First-principles data

brookite TiO2 with 1 Al for Ti and 1 Sb for Ti in 16 formula units, lowest arrangement found, stress-free / r2SCAN+rVV10 (remark: this method missed its lab check; these methods wrongly put other TiO2 phases below rutile; the brookite cell's phonons weren't tested) / total energy with respect to the rutile phase: 10.0 meV per formula unit
brookite TiO2 with 1 Al for Ti and 1 P for Ti in 16 formula units, lowest arrangement found, stress-free / GGA-PBEsol (remark: the same calculation in r2SCAN+rVV10 missed its lab check; the rutile cell can't hold a distortion that may lower it; these methods wrongly put other TiO2 phases below rutile; the brookite cell's phonons weren't tested) / total energy with respect to the rutile phase: -28.2 meV per formula unit
yttrium- and fluorine-doped TiO2 of the α-PbO2 type (1 Y in place of titanium and 1 F in place of oxygen in 8 formula units), most stable configuration found, fully relaxed cell / HSE06 on r2SCAN+rVV10 geometries (remark: the same calculation in r2SCAN+rVV10 missed its lab check; the α-PbO2-type cell is partly reconstructed; these methods wrongly put other TiO2 phases below rutile; the α-PbO2-type cell's phonons weren't tested) / total energy with respect to the rutile phase: -11.6 meV per formula unit
anatase-type TiO2 doped with 1 Ti-site Pb and 2 O-site F per 8 formula units, most stable configuration found, fully relaxed cell / r2SCAN+rVV10 (remark: this method missed its lab check; these methods wrongly put other TiO2 phases below rutile) / total energy with respect to the rutile phase: -123.2 meV per formula unit
Mg-doped, O-deficient anatase TiO2 (1 Mg_Ti + 1 V_O in 12 f.u.), most stable configuration found, fully relaxed cell / r2SCAN+rVV10 (remark: this method missed its lab check; these methods wrongly put other TiO2 phases below rutile) / total energy with respect to the rutile phase: -4.6 meV per formula unit
anatase cell of 12 TiO2 units with 4 Mg and 8 Ta occupying Ti positions, most stable configuration found, fully relaxed cell / GGA-PBEsol (remark: the same calculation in r2SCAN+rVV10 missed its lab check; these methods wrongly put other TiO2 phases below rutile) / total energy with respect to the rutile phase: 56.5 meV per formula unit
α-PbO2-type TiO2 with 1 Hf for Ti in 16 formula units, stress-free / r2SCAN+rVV10 (remark: this method missed its lab check; these methods wrongly put other TiO2 phases below rutile; the α-PbO2-type cell's phonons weren't tested) / total energy with respect to the rutile phase: -33.6 meV per formula unit
anatase-type TiO2 containing 1 interstitial Li and 1 Ti-site La for every 8 formula units, most stable configuration found, fully relaxed cell / GGA-PBEsol (remark: the same calculation in r2SCAN+rVV10 missed its lab check; the rutile cell is partly reconstructed; these methods wrongly put other TiO2 phases below rutile) / total energy with respect to the rutile phase: -51.8 meV per formula unit